Computed values

According to r2SCAN+rVV10, C₆H₁₂Cl₂HgN₄Te₃ (space group P-1, no. 2) has an electron effective mass m* of 1.97 m_e.
At the GGA-PBEsol level, Rh₂CoPb (space group I4/mmm, no. 139) (applied [001]–[100] shear of +4.5%) shows a mean NN distance of 2.655 Å, a smallest first-neighbour distance of lead of 2.677 Å and a largest Pb–ligand distance in the first coordination shell of 2.857 Å.
At the mBEEF level, SnGeSeTe (space group R3m, no. 160) (+2% equibiaxial strain in (10-10)) shows an atomic volume of 28.0 Å³ per atom.
At the GGA-PBEsol level, Sc₄NbGa₃ (space group I4/mmm, no. 139) shows an atomic volume of 18.5 Å³ per atom.